crystal & symmetry & system & method & d(C–N) at the defect [Å] & total spin moment m$_{spin}$ [μB] \\
\hline
HfO2 & Pca21 & C on O's site next to N on O's site, charge +1, at a 4-fold site of O, C1 symmetry & r2SCAN & 1.327 & 0 \\